Simulation summary

formula; space group; functional; K0 [GPa]
YBiO4; P2/c, No. 13; GGA-PBEsol; 132
Cs2KCr3Te6; C2/m, No. 12; r²SCAN; 34
RuRh3Co2; P3m1, No. 156; GGA-PBEsol; 276
Be2Zn2Te3S; Cm; GGA-PBEsol; 59
Z phase (TaCrN); -; GGA-PBEsol; 325
Y4AuAl3; P4/mmm; PET-MAD-S 1.6 (machine-learned potential); 66
Pd6AuSb2; C2/m, No. 12; GGA-PBEsol; 161
Ba4Si2Te7S; Pm; PET-OMat-S (machine-learned potential); 23
HfNb4N5; I4/m, No. 87; SevenNet-l3i5 (machine-learned potential); 286
CdHg3ZnTe5; R3m, No. 160; PET-OMat-S (machine-learned potential); 33
LaCuAuGe2; I-4m2, No. 119; GGA-PBEsol; 106
MgGeSbAs; I212121; PET-OMat-S+D3(BJ) (machine-learned potential); 48
CdBiO3; R3; LDA; 117
NaCuZnSnS4; I-4, No. 82; LDA; 66
TaWMo3; I4mm, No. 107; GGA-PBEsol; 276
In2AlGa5B2P10; Cm; PET-OMat-S (machine-learned potential); 78
ScBiSb2Se6; Cm, No. 8; LDA; 41
RbTlZn2Sb2; P-3m1, No. 164; MACE-MPA-0 (machine-learned potential); 28
CdZn4Se2Te3; Cm, No. 8; Stillinger-Weber (force field); 60
Cs2PtBi2; Cmcm, No. 63; PET-OMat-S (machine-learned potential); 14
Ta2CuPtPd12; I4/mmm, No. 139; GGA-PBEsol; 220
Sc2InN3; I4/mmm, No. 139; GGA-PBEsol; 199
Fe3In; P63/mmc; MACE-MPA-0 (machine-learned potential); 108
TaRuCu3Pt; R3m; MACE-MPA-0 (machine-learned potential); 197